r2SCAN+rVV10 predicts that In3GaPSb3 (space group Pmm2) (+3.6% uniaxial strain along [001]) has a σ (uniaxial, tension positive) of 1.696 GPa.
GGA-PBEsol predicts that BaCuF4 (space group Cmc21) (+2% uniaxial strain along [100]) (remark: doubtful) has a σ (uniaxial, tension positive) of 0.841 GPa.